crystal & space group & method & shear modulus [GPa] & Young's modulus [GPa] \\
\hline
Mn$_{12}$Ni$_4$TaTi$_3$Zr$_4$ & R3, rhombohedral & r2SCAN & 77 & 186 \\